Simulation summary

r2SCAN molecular dynamics predicts that one impact of a neutral 25 eV Ar atom on α-cristobalite SiO2(101) with 2.4 OSiMe3 and 2.4 OH per nm² (incident along the normal, on a line that passes 1.79 Å from H 0.4 Å above the top and 1.19 Å from H 0.1 Å below the top, slab at 0 K, at the moment of the greatest force on the projectile) (remark: the total energy wasn't well conserved; one trajectory, not a mean) has an E_k(projectile) of 4.50 eV.
r2SCAN molecular dynamics predicts that one impact of a neutral 25 eV O atom on rearranged form of bare β-Si3N4(0001) (incident along the normal, on a line that passes 1.78 Å from N 0.8 Å below the top and 0.46 Å from Si 1.9 Å below the top, slab at 0 K, depths below the host's highest atom, negative above it) (remark: one trajectory, not a mean) has a projectile KE after 24.7 fs of 5.78 eV, a projectile KE after 32.2 fs of 6.24 eV, a projectile KE after 48.3 fs of 4.08 eV, a projectile KE after 71.8 fs of 1.58 eV, a projectile KE after 122.4 fs of 1.07 eV and a projectile KE after 185.6 fs of 0.10 eV.
r2SCAN molecular dynamics predicts that one impact of a neutral 25 eV H atom on pristine (100) facet of TiN (θ = 0°, aim point 0.1 Å from the topmost Ti, impact parameter 0.10 Å to an Ti at depth 0.2 Å and 0.10 Å to an N at depth 2.2 Å, T = 0 K, depth positive below the host's top atom, negative above) (remark: the pseudopotentials make the closest collision's repulsion too high; one trajectory, not a mean; leaves out the loss to the electrons, which may be larger) has a projectile KE after 5.5 fs of 24.82 eV and a projectile KE after 6.4 fs of 24.30 eV.
r2SCAN molecular dynamics gives one impact of a neutral 50 eV Kr atom on Cl-passivated 2×1 Si(100) surface with each dimer atom capped by a single Cl (0° incidence, line of flight 1.91 Å from Si located 1.2 Å under the top and 0.14 Å from Si located 2.5 Å under the top, surface temperature 0 K, depths relative to the host's highest atom, below positive) (remark: one trajectory, not a mean) a projectile KE after 38 fs of 47.74 eV, a projectile KE after 44.3 fs of 45.47 eV, a projectile KE after 58.2 fs of 23.40 eV, a projectile KE after 117 fs of 5.77 eV, a projectile KE after 316.2 fs of 2.80 eV and a projectile KE after 583.2 fs of 1.63 eV.
r2SCAN molecular dynamics gives one impact of a neutral 35 eV Ar atom on isolated h-BN monolayer (normal impact, line of incidence missing the top B by 0.71 Å and the top N by 0.73 Å, substrate at 0 K, z measured downward from the highest host atom, z < 0 above) (remark: one trajectory, not a mean) a projectile KE after 64.5 fs of 0.32 eV, a projectile KE after 105 fs of 0.49 eV, a projectile KE after 141.1 fs of 0.64 eV, a projectile KE after 176 fs of 0.75 eV and a projectile KE after 208 fs of 0.78 eV.
r2SCAN molecular dynamics predicts that one impact of a neutral 25 eV Ar atom on bare monoclinic HfO2(-111) (incident at 75° from the normal, on a line that passes 1.67 Å from Hf 0.9 Å below the top and 1.94 Å from O 0.4 Å below the top, slab at 0 K, depths below the host's highest atom, negative above it) (remark: the total energy wasn't well conserved; one trajectory, not a mean) has a projectile KE after 1.2 fs of 25.02 eV, a projectile KE after 7.1 fs of 25.05 eV, a projectile KE after 13 fs of 25.06 eV, a projectile KE after 18.9 fs of 25.06 eV, a projectile KE after 24.8 fs of 25.02 eV and a projectile KE after 30.7 fs of 24.98 eV.
r2SCAN molecular dynamics predicts that one impact of a neutral 15 eV Ar atom on pristine (100) facet of MgO (incident along the normal, aimed at a point 0.1 Å from the highest Mg atom, on a line that passes 0.10 Å from Mg at the top and 0.09 Å from O 2.1 Å below the top, slab at 0 K, at the moment of the greatest force on the projectile) (remark: the total energy wasn't well conserved; one trajectory, not a mean) has an E_k(projectile) of 3.72 eV.
r2SCAN molecular dynamics predicts that one impact of a neutral 25 eV Ar atom on Mo(110), with half a layer of O in threefold hollows (2×1) (incident along the normal, on a line that passes 0.97 Å from Mo 0.1 Å below the top and 1.70 Å from Mo at the top, slab at 0 K, depths below the host's highest atom, negative above it) (remark: one trajectory, not a mean) has a projectile KE after 1.2 fs of 25.04 eV, a projectile KE after 7.1 fs of 25.00 eV, a projectile KE after 13 fs of 24.74 eV, a projectile KE after 19 fs of 23.47 eV, a projectile KE after 25.4 fs of 16.42 eV and a projectile KE after 30.2 fs of 7.10 eV.